Zn7S3Se4 [R3m], point defect P(Se) (site 2 of 4), 1 out of 12 | r²SCAN (remark: doubtful: the moment doesn't fit the electron count, so bands are partly filled on this k-mesh) | net spin moment of the cell 0.556 μB | largest spin moment on one atom 0.114 μB
Sr2GeSe4 [Ama2], Cl substituting for Se (3-fold site), 1 in 16 | LDA (remark: doubtful: it includes the strain energy of another functional's geometry) | substitution energy -0.33 eV
Ag5Cu intermetallic [Cm], (010) slab, 5.6 Å thin film | HSE06 | calculated band gap 0.00 eV
α-FeSi2, point defect Mo(Si), 1 out of 16 | HISS | density of states within about 0.4 eV of the Fermi level 0.178 states/eV per atom
L12 AlNi3, point defect Sb(Al), 1 out of 8 | optB88-vdW (remark: doubtful) | net spin moment of the cell 4.088 μB
Al3GaBAs5(11-20) slab [R3m], 3.9 Å thin film | HSE06 | surface energy 0.50 J/m²
Ca2ScPt4Al3 intermetallic [P-4m2], neutral point defect Sc(Al) (8-fold site), supercell size: 30 atoms | r²SCAN | density of states within about 0.4 eV of the Fermi level 0.502 states/eV per atom
Ti2TaRh3 intermetallic [P4/mmm] | MACE-MPA-0 (machine-learned potential) (remark: without LO-TO splitting) | highest zone-center phonon frequency 246 cm⁻¹